Computed values

1. keatite (silicon(IV) oxide) in P4_32_12, B at an interstitial site (B_i): DFT-r2SCAN (remark: with the framework broken) binding energy of one added B atom -3.68 eV
2. nickel palladium silicide (NiPdSi2) in P2_1/m, B at an interstitial site (B_i): DFT-PBEsol binding energy of one added B atom -1.40 eV, volume that one added B atom takes up 7.3 Å³, change of the cell's net moment with one B atom added 0.00 μB
3. thallium terbium telluride (TlTb5Te4) in I4/m, B at an interstitial site (B_i): r²SCAN+rVV10 (remark: 4f moments left out) binding energy of one added B atom -2.23 eV, volume that one added B atom takes up 13.1 Å³, change of the cell's net moment with one B atom added 0.00 μB
4. Hf4SiN3 in P6_3/mmc, B at an interstitial site (B_i): DFT-r2SCAN binding energy of one added B atom 0.54 eV, volume that one added B atom takes up 0.6 Å³, change of the cell's net moment with one B atom added 0.00 μB
5. scandium hafnium nitride (ScHf6N8) in Fm-3m, B at an interstitial site (B_i): DFT-r2SCAN binding energy of one added B atom -1.42 eV, volume that one added B atom takes up 3.1 Å³, change of the cell's net moment with one B atom added 0.00 μB